1. sixfold-coordinated site on ScF₃(100), reaction Sc* + 3 F* + pyridine(g) → Sc vacancy + ScF3(py)(g) (py = pyridine) at a top Sc atom (originally bonded to 6 F), periodic surface cell, 1.62 nm² in area: r2SCAN+rVV10 (remark: not checked against measurements; includes a rearrangement of the surface; the vacancy's form may be peculiar to r2SCAN+rVV10) overall reaction energy, normalised to the number of atoms removed 2.96 eV
2. (110) facet of α-PdCl₂, reaction Pd* + 2 Cl* + DME(g) → Pd vacancy + PdCl2(DME)(g) (DME = 1,2-dimethoxyethane) at a top Pd atom (originally bonded to 4 Cl), periodic surface cell, 1.55 nm² in area: HSE06-D3(BJ)//r2SCAN+rVV10 (remark: not checked against measurements) overall reaction energy, normalised to the number of atoms removed 3.72 eV
3. fluorinated (1̄11)-oriented slab of monoclinic ZrO₂ with 18.0 × 10¹⁴ fluorine atoms per cm², reaction Zr* + 4 F* + Zn(C2H5)2(g) → Zr vacancy + ZrF3(C2H5)(g) + ZnF(C2H5)(g) at a top Zr atom (originally bonded to 6 F; already out on the surface, 6.4 Å from its lattice site), reconstructed surface, 1.33 nm² cell: ωB97M-V//r2SCAN+rVV10 (remark: r2SCAN+rVV10 missed its lab check on which materials etch; the surface has many rebuilt forms, and lower ones may exist; the surface is metastable, as it has a lower form) overall reaction energy, normalised to the number of atoms removed 3.68 eV
4. CuCl in its bulk form (F-43m), etch reaction CuCl(s) + Hacnac(g) → Cu(acnac)(g) + HCl(g) (acnac = 4-iminopent-2-en-2-olate): RPBE//r2SCAN+rVV10 (remark: only r2SCAN+rVV10 has a lab check's verdict) overall reaction energy, normalised to the number of atoms removed 1.58 eV
5. amorphous ZrF₄, reaction Zr* + 4 F* + 3 Hacac(g) → Zr vacancy + ZrF(acac)3(g) + 3 HF(g) at a top Zr atom (originally bonded to 6 F), periodic surface cell, 1.39 nm² in area: HSE06-D3(BJ)//r2SCAN+rVV10 (remark: r2SCAN+rVV10 missed its lab check on which materials etch; one site of one small amorphous model) overall reaction energy, normalised to the number of atoms removed 2.59 eV
6. BaF₂ (111), reaction Ba* + 2 F* + 2 H2(g) → Ba vacancy + BaH2(g) + 2 HF(g) at a top Ba atom (originally bonded to 7 F), periodic surface cell, 1.48 nm² in area: rev-vdW-DF2//r2SCAN+rVV10 (remark: r2SCAN+rVV10 missed its lab check on which materials etch) overall reaction energy, normalised to the number of atoms removed 10.33 eV
7. HfF₄ in its bulk form (C2/c), etch reaction HfF4(s) + 4 CH3COOH(g) → Hf(CH3COO)4(g) + 4 HF(g): r2SCAN+rVV10 overall reaction energy, normalised to the number of atoms removed 2.96 eV
8. SnF₄ (001), reaction Sn* + 4 F* + 2 CO(g) → Sn vacancy + SnF4(CO)2(g) at a top Sn atom (originally bonded to 6 F), periodic surface cell, 1.65 nm² in area: RPBE//r2SCAN+rVV10 (remark: not checked against measurements) overall reaction energy, normalised to the number of atoms removed 1.38 eV
9. fluorinated anatase TiO₂(101) at an F density of 10.3 per nm², reaction Ti* + 4 F* + 2 SiI4(g) → Ti vacancy + TiF2I2(g) + 2 SiFI3(g) at a top Ti atom (originally bonded to 4 O and 2 F), periodic surface cell, 1.16 nm² in area: ωB97M-V//r2SCAN+rVV10 (remark: r2SCAN+rVV10 missed its lab check on which materials etch) overall reaction energy, normalised to the number of atoms removed 3.21 eV
10. amorphous HfOF₂, reaction Hf* + 4 F* + HI(g) → Hf vacancy + HfF3I(g) + HF(g) at a top Hf atom (originally bonded to 6 F), periodic surface cell, 1.39 nm² in area: r2SCAN+rVV10 (remark: this method missed its lab check on which materials etch; one site of one small amorphous model) overall reaction energy, normalised to the number of atoms removed 3.26 eV
11. GaF₃(011̄2) + 1 GaF₃ unit, reaction Ga* + 3 F* + 2 SiI4(g) → GaFI2(g) + 2 SiFI3(g) at the added Ga atom (originally bonded to 6 F), periodic surface cell, 2.01 nm² in area: r2SCAN+rVV10 (remark: this method missed its lab check on which materials etch) overall reaction energy, normalised to the number of atoms removed 0.65 eV
12. NiCl₂ (101̄4), reaction Ni* + 2 Cl* + 2 NH3(g) → Ni vacancy + Ni(NH2)2(g) + 2 HCl(g) at a top Ni atom (originally bonded to 5 Cl), periodic surface cell, 1.44 nm² in area: ωB97M-V//r2SCAN+rVV10 (remark: r2SCAN+rVV10 missed its lab check on which materials etch; another spin state is close in energy) overall reaction energy, normalised to the number of atoms removed 5.59 eV
13. CaF₂ in its bulk form (Fm-3m), etch reaction CaF2(s) + HCOOH(g) → CaF(HCOO)(g) + HF(g): ωB97M-V//r2SCAN+rVV10 (remark: only r2SCAN+rVV10 has a lab check's verdict) overall reaction energy, normalised to the number of atoms removed 4.13 eV
14. CuCl₂ in its bulk form (C2/m), etch reaction CuCl2(s) + Hdmae(g) → CuCl(dmae)(g) + HCl(g) (dmae = 2-dimethylaminoethoxide): HSE06-D3(BJ)//r2SCAN+rVV10 (remark: only r2SCAN+rVV10 has a lab check's verdict) overall reaction energy, normalised to the number of atoms removed 1.85 eV
15. fluorinated bixbyite Y2O3(111), with 3.1 F per nm², reaction Y* + 3 F* + 2 SiH4(g) → Y vacancy + YH2F(g) + 2 SiH3F(g) at a top Y atom (originally bonded to 3 O and 3 F), 1.94 nm² cell: RPBE//r2SCAN+rVV10 (remark: r2SCAN+rVV10 missed its lab check on which materials etch) overall reaction energy, normalised to the number of atoms removed 8.80 eV
16. bulk CoCl2 (R-3m), etch reaction CoCl2(s) + 2 N2H4(g) → CoCl2(N2H4)2(g): rev-vdW-DF2//r2SCAN+rVV10 (remark: only r2SCAN+rVV10 has a lab check's verdict; another spin state is close in energy) overall reaction energy, normalised to the number of atoms removed -0.46 eV